1. Sr4Cu3Sb4S12(100) slab [P1, #1]: r2SCAN+rVV10 E_surf 0.6 J m⁻²